Calculated properties

crystal  case  functional  remark  result
N-Ga3 dangling bond near the polar GaN/Si3N4 interfaces  0.9 Å into the GaN from interface 2, the N face, (000-1), of GaN against Si3N4, total charge +1, reaction: N-H + H on an anion → bare N + H2  hybrid DFT (HSE06)  one path at one site in one model; an end point may not be fully relaxed; the path dips below its start; not checked against measurements  initial state (IS) energy with the zero set at the noninteracting neutral dangling bond, gas-phase H2 and GaN valence-band-edge hole -4.24 eV
threefold-coordinated Ga atom with one dangling bond and three N neighbours, near the interface between SiO2 and the polar faces of GaN  0.7 Å into the GaN from interface 1, the Ga face, (0001), of GaN against SiO2, total charge +1, reaction: Ga-H + H on an anion → bare Ga + H2  DFT (r2SCAN)  one path at one site in one model; not checked against measurements  initial state (IS) energy with the zero set at the noninteracting neutral dangling bond, gas-phase H2 and GaN valence-band-edge hole -2.84 eV; relative TS energy (reference: neutral dangling bond alone + H2 gas + hole at Ev of GaN) -2.37 eV